Calculated properties

| crystal | space group | functional | volume [Å³/atom] |
|---|---|---|---|
| CoNiCu | I4mm, No. 107 | PBE | 11.3 |